Calculated properties

revTPSS gives In2AlSb3 (Cc) a calculated energy band gap of 0.50 eV.
HSEsol predicts that aluminum nitride has a calculated energy band gap of 5.34 eV. When AlN (P63mc) is measured, the band gap is 6.2 eV (adamantine, 300 K).
PBE gives Nb₂RuIrO₈ (Cmmm) ([010] axis strained uniaxially by +3%) a calculated energy band gap of 0.00 eV.
LDA predicts that a sheet of Sb2Te3 (+1.6% uniaxial strain along a shortest lattice vector) has a calculated energy band gap of 0.64 eV.
GW (G0W0@PBE) predicts that LuYO₃ (P3m1) (remark: doubtful) has a calculated energy band gap of 4.42 eV.
r2SCAN predicts that GeSnO₄ (P2₁) has a calculated energy band gap of 3.01 eV.
HSE06 predicts that Pb₂HfSnO₆ (Pmm2) (with the lattice vectors of Pb₂TiSnO₆) has a calculated energy band gap of 3.46 eV.
PBE predicts that WPt (P4/mmm) ([110] axis strained by -4.5%, remaining dimensions unchanged) has a calculated energy band gap of 0.00 eV.